Calculated properties

[ωB97M-V//PBE0-D3(BJ)] gaseous SnBr (remark: spin-orbit coupling is treated only roughly): ground-state spin multiplicity = 2
[ωB97M-V//ωB97X-D3(BJ)] gaseous VO(OH)⁻, anion of: hydroxooxovanadium: ground-state spin multiplicity = 4
[ωB97M-V//PBE0-D3(BJ)] gaseous Mo(N(CH3)2)4: ground-state spin multiplicity = 1
[ωB97M-V//ωB97X-D3(BJ)] gaseous MoClBr3⁺, cation of: tribromochloromolybdenum: ground-state spin multiplicity = 2